{"formula": "F3 K1 O1 V1", "sg": "C2/m, #12", "xc": "r2SCAN+U", "electron effective mass [m_e]": 16.00}
{"formula": "Mn1 O8 Pd2 Zn2", "sg": "C2/m, #12", "xc": "r2SCAN", "electron effective mass [m_e]": 1.30}